{"formula": "Hf5 In2", "case": "(100) surface slab, approx. thickness: 13 Å, orientation: {211} (parent cubic basis), substitution: Sc for outermost Hf", "xc": "HSE06", "calculated band gap [eV]": 0.00}
{"formula": "Hf4IrZn3", "sg": "Pmmm", "xc": "r2SCAN+SOC", "density of states within about 0.4 eV of the Fermi level [states/eV per atom]": 0.498}